Simulation summary

r²SCAN+U predicts that CrPtZnO₃ (space group P-1, No. 2) has a density ρ of 9.03 g/cc, an energy above the convex hull of competing phases of 121 meV atom⁻¹ and a density of states at the Fermi level of 0.08 per eV per atom. a study of an altermagnet's splitting in HSE06 (with r²SCAN+U's k-mesh correction) gives FeTaO₄ (iron(III) tantalate) (space group I4₁md, No. 109) (remark: from a coarse k-mesh) a mean AM spin splitting at the HSE06 level of 0.119 eV. rev-vdW-DF2 predicts that YSe2S (space group Cmcm) has a volume of 22 Å3/atom. r²SCAN+U predicts that Ru₂Mn₃Ba₅O₁₅ (space group R-3m, No. 166) has a magnetization M of 0.0 μ_B/atom. DFT (r2SCAN) gives AlMgSr₂N₃ (space group Pc, No. 7) a density ρ of 4.28 g/cc and an energy of cohesion of 4.39 eV per atom. PBEsol+DMFT at 600 K with a fixed double counting gives Mn₅Mo₃Hf₄ (space group P-6m2, No. 187) (double counting: fixed, kelvin: 600) a proportion of states on the magnetic ions at the poorer edge of the DMFT band gap, defined as 0 if the gap is absent or set by a broad band of 0.00 %. r²SCAN+rVV10 gives Tl2MgSnTe4 (space group I-42m) a computed E_g of 0.8 eV. DFT (r2SCAN) gives Mn₃ScSi (space group Fm-3m, No. 225) a max. atomic moment of 3.75 Bohr magnetons, a net magnetization of 0.01 T and a spin polarization ratio at the Fermi energy (absolute value) of 19 %. DFT (r2SCAN) gives CaMn2GeN4 (space group Cmmm) a ΔH_f of -0.5 eV per atom. DFT (r2SCAN) predicts that ZnSrS₂ (space group Pmn2₁, No. 31) has a density ρ of 3.82 g/cc, an energy above the convex hull of competing phases of 40 meV atom⁻¹ and an energy of cohesion of 3.98 eV per atom. DFT (r2SCAN) gives the (11-20) surface of Mn4Co (space group R-3m) an E_surf of 1.9 J/m^2. r²SCAN+rVV10 gives the (510) SnSiSe₃ surface (space group Ibam, No. 72) an E_surf of 0.1 J/m^2.